Computed values

With transition-state theory on HSE06-D3(BJ)//r2SCAN+rVV10, we obtain for the reaction [CO2]H* + RuO4 → [CO2]ORuO2(OH)* at a full inhibitor layer of HCOOH (bound by HCOOH + OH* → CHO2* + H2O; 1.4 per nm²), less one molecule per cell, on methylated a-SiO2 (SiOCH model) with 2.8 Si-CH3 and 1.4 OH per nm² (1.45 nm² cell, gas at 10 Pa) (remark: not checked against measurements; one patch of a glass that a learned potential made; the slab may have a lower form; with estimated vibrations) an Arrhenius activation energy at 250 °C, relative to the adsorbed state of 0.81 eV, a log10 of the forward rate constant from the adsorbed state (s⁻¹) at 250 °C of 4.1, a lg(k_rev/s⁻¹), T = 250 °C of -15.3 and a base-10 logarithm of the reactive sticking coefficient, 250 °C of -6.2.